Computed values

## ordered MgS0.6Se0.4 (Cm)
BLYP results
volume: 26 Å³ per atom

## Mg3Cu6AlGa2 (C2/m)
PET-OMAD-S (machine-learned potential) results
volume: 14 Å³ per atom

## TaMo3 (Immm)
HSE results
volume: 16 Å³ per atom

## Ga2TeSe (P-6m2)
LDA results
volume: 26 Å³ per atom